monoclinic HfO2(-111) hydroxylated to 2.3 bridged and 2.3 terminal OH groups/nm², surface Hf atom (bonded to 6 O, and to S of the adsorbate; 2.0 Å below the adsorbate-free surface's top heavy atom; one of 2 alike) beside the adsorbed product of the step OH* + EtSH → SEt* + H2O, coverage 0.76 × 10¹⁴ cm⁻² by r²SCAN ΔSCF on r²SCAN+rVV10 geometries (remark: its lab check passed, but had no case like this; the product may have lower forms; less sure for a transition metal in a compound) -> XPS chemical shift of Hf 4f7/2 from the substrate component -0.03 eV, initial-state contribution to the Hf 4f7/2 core-level shift relative to the substrate peak 0.04 eV, Hf 4f7/2 core-level shift from the substrate line (final-state part only) -0.07 eV
amorphous Si3N4 with 4.3 NH2 and 4.3 NH per nm², carrying the product of N-H* + Ru(C6H6)(chd) → N-Ru(C6H6)(chd·H)*, H2 adsorbed, in-plane cell area 1.16 nm² by ωB97M-V//r²SCAN+rVV10 (remark: not checked against measurements; one patch of a glass that a learned potential made; the precursor's own reaction is doubtful; the slab has a lower form) -> energy of molecular adsorption, with negative values meaning bound -0.13 eV